First-principles data

Formula & Symmetry & Theory & Maximum polar-mode LO frequency ω$_{LO}$ [cm-1] \\
\hline
orthorhombic K$_{2}$SnCl$_{4}$·H$_{2}$O & No. 62 & r²SCAN & 3723 \\
tetragonal MnAlSi & No. 107 & r²SCAN & 512 \\